| formula | space group | theory | frequency of the lowest Γ-point optical mode (negative values denote imaginary frequencies) [1/cm] |
|---|---|---|---|
| Mn-W compound Mn2W7 | P-3m1, #164 | PET-OMat-S (machine-learned potential) | 87.07 |
| titanium niobium arsenide TiNbAs | P4/nmm, #129 | PET-OMat-S (machine-learned potential) | 77.23 |